- Mo2N4TaW (P3m1, trigonal), neutral C in an interstitial position, cell size N_atoms = 32: DFT (LDA) density of states N(E) averaged over approximately EF ± 0.4 eV 0.341 states/eV per atom
- C5NbTa2Ti2 (R3m, rhombohedral), substitutional B on the C site (next to 3 Nb and 3 Ta), x_B = 6.67%: DFT-PBEsol density of states N(E) averaged over approximately EF ± 0.4 eV 0.297 states/eV per atom